Calculated properties

Crystal  Case  Functional  Remark  Result
gaseous BCl(OiPr)  name: chloro(isopropoxo)boron  G0W0@ωB97X-D3(BJ)//ωB97X-D3(BJ)  not checked against measurements  binding energy of occupied level 7 (counted from the highest, with levels of like energy grouped) 13.6 eV; binding energy of occupied level 8 (counted from the highest, with levels of like energy grouped) 14.1 eV; binding energy of occupied level 9 (counted from the highest, with levels of like energy grouped) 14.4 eV; binding energy of occupied level 10 (counted from the highest, with levels of like energy grouped) 14.6 eV; binding energy of occupied level 11 (counted from the highest, with levels of like energy grouped) 15.1 eV; binding energy of occupied level 12 (counted from the highest, with levels of like energy grouped) 15.5 eV
indium gallium oxide (amorphous, 1 In per 1 Ga)  O atom (bonded to 3 Ga; 3.01 Å from the defect) at an O vacancy holding one H (charge +1; as H on metal; the missing O was bonded to 3 In and 1 Ga; nearest metals Ga at 1.9 Å, In at 2.3 Å, In at 2.6 Å, In at 2.7 Å and Ga at 3.6 Å)  HSE06 on r2SCAN geometries  such values missed their lab check; a learned potential made the glass  quadrupole coupling C_Q of ¹⁷O 7.16 MHz